Calculated properties

bare rutile SnO$_2$(110), ordered monolayer of the phosphonic acid C7H9O3P (R-PO(OH)2 → RPO3H* + H*, R = benzyl, H* on a surface anion), 4.66 molecules per nm², 2 per cell / r2SCAN+rVV10 on rev-vdW-DF2 geometries (remark: not checked against measurements; sensitive to the slab's thickness; not every molecule is bonded to the surface; a proton has passed between the heads, so the equation gives their average form) / per-molecule reaction energy ΔE$_r$ (from the uncoated surface and gaseous reactant, ΔE$_r$ < 0 favorable) -3.15 eV